First-principles data

Within r²SCAN, a Ga atom (bonded to 4 O; 3.05 Å from the defect) at interstitial H (charge +1; as a hydroxyl; nearest metals In at 2.4 Å, In at 2.6 Å, Ga at 2.9 Å, Ga at 3.0 Å and Zn at 3.2 Å) in amorphous InGaZnO4 of low density (5.24 g/cm³) (remark: such values missed their lab check; a learned potential made the glass) is found to have a ⁷¹Ga NMR quadrupolar coupling parameter C_Q of 11.7 MHz and a η_Q of 0.53. A Ga atom (bonded to 4 O at 1.79 to 1.92 Å) in amorphous In-Ga-Zn oxide (In:Ga:Zn = 2:1:1) (defect-free, quenched sample 2) was studied in r²SCAN (remark: such values missed their lab check; a learned potential made the glass), where its ⁷¹Ga NMR quadrupolar coupling parameter C_Q equals 19.4 MHz and its η_Q equals 0.52.